Calculated properties

Ir7Zn5B3 (space group Pmma) was studied in DFT (r2SCAN) (remark: metallic, and in good metals electrons carry most of the heat), where its bulk over shear modulus equals 2.55, its longitudinal sound speed equals 4.92 km/s, its transverse sound speed equals 2.50 km/s, its mean sound speed equals 2.80 km/s, its Debye temperature equals 360 K and its minimum lattice thermal conductivity equals 1.0 W/(m K).